PBE predicts that LuPd2Zn3 in P6/mmm has a magnetization M of 0.00 μB per atom.

r2SCAN predicts that tetragonal LuMgIn2 in #123 has a magnetization M of 0.00 μB per atom.

r2SCAN gives orthorhombic LaNiCu4 in #65 a magnetization M of 0.00 μB per atom.

r2SCAN predicts that Sc3AlN in Pm-3m has a magnetization M of 0.00 μB per atom.